monoclinic ZrO2, Hf_{Zr}-Ti_{Zr}, charge -2, spin 1, about C1 symmetry, nucleus: Zr with 7 O at 1.98 to 2.32 Å, 3.93 Å from the atom with the most spin by PBEsol on HSE06 geometries (remark: not checked against measurements) => ⁹¹Zr nuclear quadrupole coupling constant (NQCC) -32.9 MHz
ordered Hf0.5Zr0.5O2 (Pc, no. 7), Fe_{Hf} center, polar orthorhombic phase, Hf and Zr in alternate (001) planes, charge +1, spin 5/2, about C1 symmetry, nucleus: Zr with 7 O at 2.03 to 2.25 Å, 3.31 Å from the atom with the most spin by r2SCAN on HSE06 geometries (remark: not checked against measurements; a lower, rearranged state exists) => ⁹¹Zr nuclear quadrupole coupling constant (NQCC) 20.0 MHz